Calculated properties

crystal; system; method; remark; adsorption energy for molecular (undissociated) adsorption, negative if favourable [eV]
OH-covered m-HfO2(-111) (terminal hydroxyls: 2.3 nm⁻², bridging hydroxyls: 2.3 nm⁻²); MoF6 adsorbed, surface cell area 1.31 nm²; optB88-vdW//r²SCAN+rVV10; "not checked against measurements; includes a rearrangement of the surface; the adsorbed molecule has a nearly broken bond; the reference surface relaxed to a lower form"; -2.20